{"compound": "MAB phase AlMo2B2", "method": "PBEsol", "Debye temperature (elastic) [K]": 662.1}
{"compound": "orthorhombic GaIn2Sb3", "space_group": "Imm2, no. 44", "method": "PET-MAD-S 1.6 (machine-learned potential)", "Debye temperature (elastic) [K]": 210.8}
{"compound": "cubic Al2PtCo", "space_group": "Fm-3m, no. 225", "method": "optB88-vdW", "Debye temperature (elastic) [K]": 380.7}
{"compound": "perovskite MgGeO3", "space_group": "Pnma, no. 62", "method": "PBEsol", "Debye temperature (elastic) [K]": 747.1}
{"compound": "cubic MoMgPb2O6", "space_group": "Fm-3m, no. 225", "method": "MACE-MPA-0 (machine-learned potential)", "Debye temperature (elastic) [K]": 378.7}
{"compound": "omega-phase Ti", "method": "MEAM (force field)", "Debye temperature (elastic) [K]": 358.1, "experiment": "Ti (P63/mmc): Debye temperature 425 K (calorimetric, low-temperature specific heat)"}
{"compound": "tetragonal Zn2Na2CSe", "space_group": "P4mm, no. 99", "method": "PBEsol", "Debye temperature (elastic) [K]": 282.9}
{"compound": "tetragonal Ti5Hf3N8", "space_group": "P4mm, no. 99", "method": "SevenNet-l3i5 (machine-learned potential)", "Debye temperature (elastic) [K]": 573.0}